First-principles data

Formula; Symmetry; Theory; Result
Zr7As2P2; Imm2; r2SCAN meta-GGA; "unscreened plasma energy of free electrons 2.40 eV; least unscreened plasma energy over polarisations 1.70 eV; lowest plasmon 18.25 eV; sunlight absorbed by an opaque piece 48 %; daylight through a 10 nm film 30 %; width of hyperbolic range 0.00 eV"
La2PtAl6Si4; R-3m; r2SCAN meta-GGA; mean interband ε2 from 800 to 2500 nm 18
Cs2Sc2TiSe6; C2/m; r2SCAN+rVV10; "electrons per atom (filled shells, Cs 5p) 6.0; band centre from the valence band top (filled shells, Cs 5p) -8.89 eV; electrons per atom (filled shells, Sc 3d) 1.6; electrons per atom (filled shells, Ti 3d) 2.5; band centre from the valence band top (filled shells, Ti 3d) -2.68 eV; electrons per atom (filled shells, Se 4p) 4.8"
La2Pd4Zn5; Fmmm; r2SCAN meta-GGA; "absorption of a small sphere in water (400 to 700 nm) 21 μm²/μm³; absorption of a small sphere in water (700 to 1350 nm) 5.1 μm²/μm³"
La2LuSbO7; Imma; r2SCAN meta-GGA; "calculated least direct gap 3.28 eV; calculated band gap with spin-orbit coupling 3.04 eV"
Hf2BSe; R-3m; r2SCAN meta-GGA; "width of hyperbolic range 0.54 eV; mean interband ε2 from 800 to 2500 nm 3.6"
Cs5OCl2F; Cmc21; r2SCAN + spin-orbit coupling; "valence spin splitting 0.00 meV; conduction spin splitting 0.00 meV"
La5Ag2Sn; I4/mcm; r2SCAN meta-GGA; states at the Fermi level 1.00 per eV per atom
VCr2Mn; I4/mmm; r2SCAN meta-GGA; "nearest neighbours (Cr–Cr) 2.56 Å; nearest neighbours (V–Mn) 2.57 Å"
Ti12PdAl3; P4/mmm; r2SCAN meta-GGA; "electrons per atom (filled shells, Ti 3d) 2.9; band centre from the Fermi level (filled shells, Ti 3d) -1.24 eV; electrons per atom (filled shells, Pd 4d) 9.2; band centre from the Fermi level (filled shells, Pd 4d) -3.63 eV; electrons per atom (filled shells, Al 3p) 2.7; band centre from the Fermi level (filled shells, Al 3p) -2.44 eV"
Sc4Zn3Ge; R-3m; r2SCAN meta-GGA; mean interband ε2 from 800 to 2500 nm 23
Pt4Ag; Immm; r2SCAN meta-GGA; "colour CIELAB (L*) 88; colour CIELAB (a*) 0.00; colour CIELAB (b*) 5; colour CIELAB (C*) 5"